Calculated properties

Within r2SCAN on HSE06 geometries, a C dopant on an O site next to a N dopant on an O site in corundum (Al$_{2}$O$_{3}$) (charge 0, spin 1/2, about C1 symmetry, nucleus: Al with 5 O at 1.87 to 2.00 Å and 1 C at 2.04 Å, 2.04 Å from the atom with the most spin) (remark: the isotropic part lacks core polarization) is found to have a ²⁷Al Fermi contact coupling A$_{iso}$ of 38.8 MHz and a ²⁷Al anisotropic hyperfine constant b (A∥ = a + 2b) of 6.04 MHz.